We ran r2SCAN meta-GGA on cubic PdNi4Ta in F-43m and found that its m(Ta) is -0.07 μB and its m(Ni) is 0.22 μB.
We ran r2SCAN+rVV10 on cubic Cs2NaCmBr6 in Fm-3m and found that its Cm local moment m_Cm is 6.72 μB.
When cubic GaRhCoTa in F-43m is calculated with r2SCAN meta-GGA, the m(Ta) is 0.06 μB, the m(Co) is 1.64 μB and the m(Rh) is 0.33 μB.
When monoclinic Cr2InNa3S6 in C2/m is calculated with r2SCAN meta-GGA, the m(In) is 0.03 μB and the m(Cr) is 2.82 μB.
We ran r2SCAN meta-GGA on monoclinic PuCuSrS4 in P21/m and found that its m(Cu) is -0.10 μB and its m(Pu) is 4.30 μB.
We ran r2SCAN meta-GGA on La2IrAl3 in P63/mmc and found that its m(La) is 0.05 μB.
We ran r2SCAN meta-GGA on Sc2Fe3Pt in P63/mmc and found that its m(Sc) is -0.52 μB, its m(Fe) is 2.74 μB and its m(Pt) is 0.32 μB.
When rhombohedral AmNaRb2I6 in R-3m is calculated with r2SCAN+rVV10, the m(Am) is 6.00 μB and the m(I) is -0.03 μB.
We ran r2SCAN meta-GGA on NbMnRuRh in F-43m and found that its m(Mn) is 3.98 μB, its m(Ru) is 0.46 μB and its m(Rh) is 0.46 μB.
We ran r2SCAN+U+rVV10 on monoclinic CrYKCl6 in C2/c and found that its m(Cr) is 3.46 μB.
When Cs3Mg2PuBr9 in P-3m1 is calculated with r2SCAN+rVV10, the m(Pu) is 5.49 μB.
We ran r2SCAN meta-GGA on tetragonal Ga2MnTi2 in P4/mbm and found that its m(Ti) is -0.62 μB, its m(Mn) is 3.52 μB and its m(Ga) is -0.04 μB.
We ran r2SCAN meta-GGA on Y4NiSb in P21/m and found that its m(Ni) is -0.03 μB.
We ran r2SCAN meta-GGA on Hf6MnTe2 in P-62m and found that its m(Mn) is 2.30 μB.
When orthorhombic Pd5Fe2V in Pbam is calculated with r2SCAN meta-GGA, the m(V) is -2.07 μB and the m(Fe) is 3.37 μB.
We ran r2SCAN meta-GGA on Rh6PtSn in C2/m and found that its m(Pt) is 0.11 μB.